Calculated properties

DFT-PBEsol run on supported Re_4 cluster on bare c-TaN(100) with a distorted substrate, lowest in energy among the heaped or upright isomers (remark: a soft, vacancy-free slab, unlike the real crystal) finished: d_min(Re-Re) in the cluster = 2.37 Å, distance to the nearest surface N atom = 2.00 Å, qB(cluster) = -0.56 e, cluster-projected net spin moment, Hirshfeld scheme = 0.0 μ_B, adhesion energy of the cluster to the support, without cluster relaxation energy (positive = attractive) = 12.56 eV
r2SCAN+rVV10 run on 4 Re atoms clustered on an α-cristobalite SiO₂(101) surface having 4.9 single surface hydroxyls (one OH per Si) per nm², most stable isomer lying flat on the surface (remark: may include a change of the surface itself; the flat form isn't level) finished: d_min(Re-Re) in the cluster = 2.24 Å, distance to the nearest surface O atom = 2.22 Å, qB(cluster) = 0.19 e, cluster-projected net spin moment, Hirshfeld scheme = 0.0 μ_B, adhesion energy of the cluster to the support, without cluster relaxation energy (positive = attractive) = 2.16 eV